First-principles data

TbSeO<sub>3</sub>I in Pnma, (010) slab by r²SCAN+rVV10 (remark: 4f levels left out) => electron affinity (semilocal DFT) 3.09 eV, ionisation energy I at the semilocal level 6.79 eV
TiCr<sub>7</sub>O<sub>12</sub> in P1 by DFT (r2SCAN) => enthalpy of formation -2.51 eV atom⁻¹
Ti<sub>3</sub>La<sub>4</sub>O<sub>12</sub> in R-3, (0001) slab, atoms: as cut, against: SiC by DFT (r2SCAN) => ionisation energy I at the semilocal level 3.98 eV, electron affinity (semilocal DFT) 0.47 eV
hexagonal GaInO<sub>3</sub> in P6<sub>3</sub>/mmc by hybrid DFT (HSE06) => calculated E<sub>g</sub> 3.31 eV; vs experiment: GaInO3 (β-Ga2O3 type, C2/m): band gap 3.3 eV (approximate)